Computed values

| compound | symmetry | method | mh* along b [m0] |
|---|---|---|---|
| CsMnCl3·2H2O | Pcca, No. 54 | r2SCAN+U | 7.1 |